Computed values

monoclinic InAgSiTe₄ (Pc, No. 7) by r2SCAN+rVV10 => atomic volume 31.7 Å3/atom
LiTlTe (P4/nmm) by r2SCAN+rVV10 => atomic volume 28.1 Å3/atom
trigonal MgCaAsH (P3m1, No. 156) by r2SCAN => atomic volume 19.6 Å3/atom
monoclinic GeSiON₂ (Cm, No. 8) by r2SCAN => atomic volume 12.7 Å3/atom
monoclinic Rh₃Ru₃Ge₈ (C2, No. 5) by r2SCAN => atomic volume 15.8 Å3/atom
orthorhombic GaZnCsS₃ (Amm2, No. 38) by r2SCAN => atomic volume 25.0 Å3/atom
trigonal Zr₄Hf₄N (P3m1, No. 156) by PBE => atomic volume 20.9 Å3/atom
TlHBr2 (I4/mcm) by r2SCAN+rVV10 => atomic volume 26.8 Å3/atom
orthorhombic Cu₂KS₂ (Pnnm, No. 58) by rev-vdW-DF2 => atomic volume 19.8 Å3/atom
monoclinic Li₃S₂ (P2₁/c, No. 14) by r2SCAN => atomic volume 16.8 Å3/atom
orthorhombic AlYC (Cmcm, No. 63) by r2SCAN => atomic volume 17.9 Å3/atom
Li2PdPt (P-3m1) by r2SCAN => atomic volume 13.6 Å3/atom
triclinic Au₃Hg₂AgS₄ (P-1, No. 2) by r2SCAN+rVV10 => atomic volume 23.0 Å3/atom
cubic SnPdBa (P2₁3, No. 198) by PBE => atomic volume 31.1 Å3/atom
tetragonal BaTl₄S₃ (I4/mcm, No. 140) by r2SCAN => atomic volume 28.7 Å3/atom
cubic MoH₂ (Fm-3m, No. 225) by r2SCAN => atomic volume 7.1 Å3/atom